Simulation summary

| Crystal | System | Method | Remark | Result |
|---|---|---|---|---|
| a-In–Ga–Zn–O with cation ratio In:Ga:Zn = 3:2:1 | O atom (bonded to 1 In and 2 Ga; 2.74 Å from the defect) at an O vacancy (charge 0; the missing O was bonded to 2 In and 2 Ga; nearest metals Ga at 1.7 Å, Ga at 1.8 Å, In at 2.0 Å, In at 2.4 Å and In at 3.5 Å) | r2SCAN meta-GGA | not checked against measurements; a learned potential made the glass; includes a lasting rearrangement of the glass; with the core hole its sign may differ | initial-state ΔBE(O 1s) vs. the O mean in the defect-free film -0.01 eV; O 1s binding energy shift without final-state effects, relative to the same atom in the absence of the defect 0.04 eV |
| gaseous NbI5 | name: niobium pentaiodide | CCSD(T)//ωB97X-D3(BJ) | not checked against measurements; this method's vertical and adiabatic electronic energies are in an impossible order, so at least one is poor; probably a little low, as the bonds to iodine come out too short | vertical photodetachment energy of the anion 3.35 eV |